At the DFT-r2SCAN level, SrHCl3 [P21/c] shows a H 1s PDOS per atom integrated over occupied states of 0.5, a centre of gravity of the occupied H 1s states with respect to the top of the valence band of -5.15 eV, a Cl 3p PDOS per atom integrated over occupied states of 5.7 and a centre of gravity of the occupied Cl 3p states with respect to the top of the valence band of -1.22 eV. According to DFT-r2SCAN, orthorhombic Ir<sub>4</sub>AgB<sub>3</sub> [Pmmm] has a free-carrier plasma frequency of 5.30 eV, a root-mean-square Fermi velocity of 6.25 ×10⁵ m/s, a ρ<sub>0</sub> × λ of 11.7 ×10⁻¹⁶ Ω m², a ħω_p,min of 2.31 eV, a Drude plasma energy (maximum over directions) of 6.64 eV and a resistivity–mean free path product along the best axis of 7.60 ×10⁻¹⁶ Ω m². According to r2SCAN + spin-orbit coupling, Mg2TaN3 [C2/c] has a hole-band spin splitting of 0.00 meV, an α (VB spin splitting) of 0.00 eV Å, a spin-orbit-induced spin splitting in the conduction band of 0.00 meV and a spin-splitting coefficient α<sub>CB</sub> of 0.00 eV Å. According to DFT-r2SCAN, rhombohedral Ra<sub>3</sub>Ta<sub>2</sub>O<sub>8</sub> [R-3m] has an average electron effective mass of 0.39 m₀.